We ran transition-state theory on rev-vdW-DF2//r2SCAN+rVV10 on ZrCl4 adsorbed on a full inhibitor layer of aniline (bound by aniline → C6H6N* + ½ H2; 2.7 per nm²) on clean W(110) (lateral cell area 1.48 nm², under 10 Pa of gas) (remark: not checked against measurements; with estimated vibrations) and found that its base-10 logarithm of the equilibrium fractional coverage of the intact adsorbate at 250 °C, without reactions is -8.5.
We ran transition-state theory on rev-vdW-DF2//r2SCAN+rVV10 on MoOCl4 adsorbed on H/Ru(0001) (θ = 1 ML, fcc hollows) (1.01 nm² of surface per supercell) (remark: not checked against measurements; another reaction may be faster; crowded by its periodic images; the adsorbed molecule is an ion) and found that its Arrhenius activation energy for molecular desorption (250 °C) is 0.68 eV, its log10(k_des/s⁻¹) for molecular desorption at 150 °C is 8.2, its log10(k_des/s⁻¹) for molecular desorption at 250 °C is 9.8, its log10(k_des/s⁻¹) for molecular desorption at 350 °C is 10.8 and its log10(k_des/s⁻¹) for molecular desorption at 450 °C is 11.6.
When the reaction O-[C3H9Si]* + HfCp(OMe)3 → O-Hf(C5H5)(OMe)2* + [C3H9Si]OMe (HfCp(OMe)3 = (cyclopentadienyl)trimethoxohafnium) at a full inhibitor layer of (dimethylamino)trimethylsilane (bound by SiMe3(NMe2) + H* → SiC3H9* + C2H7N; 2.5 per nm²) on amorphous HfO2 with 6.7 OH/nm² (1.19 nm² of surface per supercell) is calculated with r2SCAN+rVV10 (remark: not checked against measurements; from a constrained structure, not a true saddle; one patch of a glass that a learned potential made), the saddle-point energy relative to the isolated reactants is 0.30 eV and the surface reaction barrier starting from the adsorbed state is 1.20 eV.
We ran transition-state theory on rev-vdW-DF2//r2SCAN+rVV10 on the reaction AlMe2(OiPr) → AlMe(OiPr)* + Me* (AlMe2(OiPr) = isopropoxodimethylaluminium) at a full inhibitor layer of acetylacetone (enol) (bound by Hacac → C5H7O2* + ½ H2; 2.7 per nm²) on bare Cu(111) (1.48 nm² cell, gas at 10 Pa) (remark: not checked against measurements; from a constrained structure, not a true saddle; the inhibitors move aside, over an unknown barrier; the product can fall back, so it assumes a further step that takes 1 s; the top may be a constrained point on the way into the layer; with estimated vibrations) and found that its log10 of the net rate per site in s⁻¹ at 150 °C, ignoring competing reactions is -2.9.
We ran HSE06-D3(BJ)//r2SCAN+rVV10 on the reaction O-[C3H9Si]* + Mn(iPr-amd)2 → O-Mn(iPr-amd)* + [C3H9Si]iPr-amd (Mn(iPr-amd)2 = bis(N,N'-diisopropylacetamidinato)manganese) at a full inhibitor layer of (dimethylamino)trimethylsilane (bound by SiMe3(NMe2) + H* → SiC3H9* + C2H7N; 0.7 per nm²) on methylated amorphous SiO2 (a model of SiOCH), with 2.8 Si-CH3 and 1.4 OH per nm² (1.45 nm² cell) (remark: not checked against measurements; one patch of a glass that a learned potential made; the slab may have a lower form) and found that its saddle-point energy relative to the isolated reactants is 1.14 eV, its surface reaction barrier starting from the adsorbed state is 2.25 eV, its reaction energy to the adsorbed products, relative to the separated reactants is -0.24 eV and its energy of the separated products relative to the separated reactants is 1.17 eV.
We ran rev-vdW-DF2//r2SCAN+rVV10 on the reaction [C6H5O]* + Ru(tmm)(CO)3 → [C6H5O]Ru(tmm)(CO)2* + CO (Ru(tmm)(CO)3 = tricarbonyl(trimethylenemethane)ruthenium) at a full inhibitor layer of phenol (bound by phenol → C6H5O* + ½ H2; 5.6 per nm²), less one molecule per cell, on clean TiN (100) facet (1.78 nm² of surface per supercell) (remark: not checked against measurements; from a constrained structure, not a true saddle) and found that its saddle-point energy relative to the isolated reactants is 6.88 eV and its surface reaction barrier starting from the adsorbed state is 7.60 eV.
When the reaction InCp → C5H4In* + H* (by C-H scission; InCp = (cyclopentadienyl)indium) at a full inhibitor layer of aniline (bound by aniline → C6H6N* + ½ H2; 2.6 per nm²) on clean Mo(110) (1.54 nm² of surface per supercell) is calculated with r2SCAN+rVV10 (remark: an unconfirmed saddle; the inhibitors move aside, over an unknown barrier), the QTAIM charge of the reacting Mo atom at the transition state is 0.45 e, the QTAIM charge of the reacting C atom at the transition state is -0.33 e and the QTAIM charge of the reacting H atom at the transition state is -0.11 e.
When the reaction O-H* + Si(nPr)Cl3 → O-Si(nPr)Cl2* + HCl (Si(nPr)Cl3 = trichloro(propyl)silane) on amorphous Al2O3 with 7.2 OH/nm² (lateral cell area 1.11 nm², under 10 Pa of gas) is calculated with transition-state theory on r2SCAN+rVV10 (remark: this method missed its lab check on sticking probabilities; a lower path may exist; an adduct forms first, over the path's highest saddle; one patch of a glass that a learned potential made; other bonds change too; the slab has a lower form), the log10 γ (γ = reaction probability per collision) at 250 °C is -1.9.